compound	method	remark	adatom–substrate atom exchange barrier [eV]
a single Co adatom on Ta(110) with Cu in a quarter of its top layer	DFT-PBEsol	not checked against measurements; may be too low, as the atom has already sunk at this saddle; the adatom is metastable, as it's lower once it enters or rearranges the surface; functionals disagree on its spin; the added element's arrangement is assumed	0.389